Task: estimate the r2SCAN+rVV10 result for Mg3NF3(100) (Pm-3m) with a Zr3O(0001) (R-3c) overlayer.
Answer: shortest nearest-neighbour distance across the interface 2.20 Å and interface dipole potential step ΔV 2.11 eV

Q: What does r2SCAN+rVV10 give for KHoS2(10-14) (R-3m) with a TiN(100) (Fm-3m) overlayer?
A: The shortest nearest-neighbour distance across the interface is 2.47 Å and the interface dipole potential step ΔV is 0.136 eV.

Q: What does r2SCAN+rVV10 give for PbTiO3(100) (Pm-3m) with a Pd(100) (Fm-3m) overlayer?
A: The shortest nearest-neighbour distance across the interface is 2.13 Å and the interface dipole potential step ΔV is 0.818 eV.

Task: estimate the r2SCAN+rVV10 result for InGaZnO4(11-20) (R3m) with a ThN(111) (Fm-3m) overlayer.
Answer: shortest nearest-neighbour distance across the interface 2.22 Å and interface dipole potential step ΔV -0.293 eV

Q: What does r2SCAN+rVV10 give for Sr2TiO4(001) (I4/mmm) with a PtGe2(110) (Pnnm) overlayer?
A: The shortest nearest-neighbour distance across the interface is 1.92 Å and the interface dipole potential step ΔV is 2.88 eV.

Q: What does r2SCAN+rVV10 give for BaHBr(001) (P4/nmm) with a MoP(10-10) (P-6m2) overlayer?
A: The shortest nearest-neighbour distance across the interface is 2.97 Å and the interface dipole potential step ΔV is 0.293 eV.

Q: What does r2SCAN+rVV10 give for ZnAl2S4(110) (Fd-3m) with a Pd(111) (Fm-3m) overlayer, coincidence cell 2?
A: The shortest nearest-neighbour distance across the interface is 2.24 Å and the interface dipole potential step ΔV is 0.365 eV.

Q: What does r2SCAN+rVV10 give for P6/mmm BaAg5(0001) on Fd-3m C(111)?
A: The shortest nearest-neighbour distance across the interface is 2.23 Å.

Q: What does r2SCAN+rVV10 give for Nb2Se9(010) (P-1) with an Al(110) (Fm-3m) overlayer, coincidence cell 3?
A: The shortest nearest-neighbour distance across the interface is 2.36 Å and the interface dipole potential step ΔV is -0.912 eV.

Q: What does r2SCAN+rVV10 give for InGaN2(100) (Pmc2_1) [wurtzite (11-20)] with a ScPd3(100) (Pm-3m) overlayer?
A: The shortest nearest-neighbour distance across the interface is 2.03 Å and the interface dipole potential step ΔV is -0.218 eV.

Q: What does r2SCAN+rVV10 give for Y3TaO7(010) (C222_1) with a K(100) (Im-3m) overlayer, coincidence cell 2?
A: The shortest nearest-neighbour distance across the interface is 2.59 Å and the interface dipole potential step ΔV is 0.0171 eV.

Task: estimate the r2SCAN+rVV10 result for KNdTe2(10-11) (R-3m) with a Fe(100) (Im-3m) overlayer, coincidence cell 2.
Answer: shortest nearest-neighbour distance across the interface 2.65 Å and interface dipole potential step ΔV 0.795 eV